DFT results

Formula & Space group & Case & Method & Remark & a$_{iso}$(⁹¹Zr) [MHz] \\
\hline
monoclinic ZrO$_2$ & P2$_1$/c & missing Zr atom, charge -1, spin 1/2, about C1 symmetry, nucleus: Zr with 7 O at 2.04 to 2.39 Å, 3.34 Å from the atom with the most spin & DD-PBE0 on HSE06 geometries & the state is in doubt; the isotropic part is numerically unsure by about 3 MHz; the isotropic part lacks core polarization & 2.56 \\